First-principles data

A substrate-free layer, 0.76 nm thick, parallel to the (111) plane of CoSi [P2_13] (12 atomic layers, unlike faces with the top one Co-terminated and cut 0.71 Å above the next Si layer, with 3 O atoms/nm² adsorbed in an ordered layer on the top face) was studied in r2SCAN meta-GGA (remark: not checked against measurements; magnetic here, unlike the bulk, perhaps spuriously), where its oxygen adsorption energy ΔE_ads per adatom (referenced to ½ O2, negative if favorable, without zero-point correction) equals -3.51 eV.

Within RPBE on rescaled r2SCAN geometries, a substrate-free layer, 1.12 nm thick, parallel to the (10-10) plane of MoP [P-6m2] (8 atomic layers, unlike faces with the top one P-terminated, with 9.7 O atoms/nm² adsorbed in an ordered layer on the top face) (remark: not checked against measurements) is found to have an oxygen adsorption energy ΔE_ads per adatom (referenced to ½ O2, negative if favorable, without zero-point correction) of -1.69 eV.